DFT results

crystal, symmetry, case, theory, remark, surface energy [J/m²]
FeRhPd (110) surface, P4/nmm, 5.7 Å film, HSE06 hybrid DFT, doubtful: it includes the strain energy of another functional's geometry, 1.82